DFT results

Within r2SCAN+SOC, ordered WGe0.5Si1.5 [P21/m] is found to have a ΔE_f of -0.16 eV/atom.
Within HLE16, the (0 0 1) face of FrAlPo2 [C2/c] (12.3 Å slab) is found to have an ionization energy of 5.45 eV.
Within LDA, 1T-tin(IV) selenide [P-3m1] is found to have a calculated largest spacing between adjacent energy levels near the Fermi level of 0.485 eV and a calculated energy of the lowest unoccupied state relative to the highest occupied state of 0.485 eV. In the lab, SnSe2 (P-3m1) shows a band gap of 1.02 eV.
Within r2SCAN, a Sb_Bi center in CaBiS2Cl [C2/m] (1 of 6 replaced) is found to have a calculated largest spacing between adjacent energy levels near the Fermi level of 2.251 eV and a calculated energy of the lowest unoccupied state relative to the highest occupied state of 2.251 eV.
PtPd3P (platinum palladium phosphide) [C2/m] was studied in r2SCAN+SOC, where its average DOS within approximately ±0.2 eV of the Fermi level equals 0.417 states/eV per atom.
Nb2Fe [I4/mmm] was studied in MEAM (force field), where its G_VRH equals 49.76 GPa, its isotropic Young's modulus in the Voigt–Reuss–Hill (VRH) scheme equals 136.5 GPa, its elastic constant C11 equals 253.9 GPa, its elastic constant C12 equals 146.9 GPa, its elastic constant C13 equals 141.2 GPa and its elastic constant C33 equals 231.0 GPa.
Within r2SCAN+SOC, a neutral In interstitial in LaAgIn5 [P4/mmm] (28-atom cell, from the pure elements) (remark: doubtful: it includes the strain energy of another functional's geometry) is found to have a formation enthalpy of 0.75 eV.
The (0 0 1) face of NbPtAu intermetallic [Cmcm] (11.6 Å slab) was studied in r2SCAN, where its calculated band gap equals 0.00 eV.